Simulation summary

With DFT-r2SCAN, we obtain for hexagonal HfInB in No. 187 a volume per atom of 16.6 A^3/atom.